First-principles data

r2SCAN+rVV10//rev-vdW-DF2 gives the reaction SiHCl3* → SiCl3* + H* on Mo(111) (remark: not checked against measurements) a reaction energy with each species adsorbed separately of -2.68 eV.
RPBE//rev-vdW-DF2 predicts that splitting of RuO(C₆H₆)* into co-products RuO* and C₆H₆* on the (0001) face of ruthenium (remark: this method puts whole depositions too far uphill) has a reaction energy with each species adsorbed separately of -0.69 eV.
optB88-vdW//r2SCAN+rVV10 predicts that the reaction O-[C4H12NSi]* + Ru(EtCp)(dmpd) → O-Ru(EtCp)* + [C4H12NSi]dmpd (Ru(EtCp)(dmpd) = (2,4-dimethylpentadienyl)(ethylcyclopentadienyl)ruthenium) at a full inhibitor layer of bis(dimethylamino)dimethylsilane (bound by SiMe2(NMe2)2 + H* → SiC4H12N* + C2H7N; 0.7 per nm²) on methylated a-SiO₂ representing SiOCH, with surface densities of 2.8 nm⁻² for Si-CH₃ and 1.4 nm⁻² for OH (1.45 nm² surface unit cell) (remark: not checked against measurements; one patch of a glass that a learned potential made; the slab may have a lower form) has a reaction energy before product desorption, relative to the separated reactants of 0.53 eV and an overall reaction energy, separated reactants to separated products of 2.66 eV.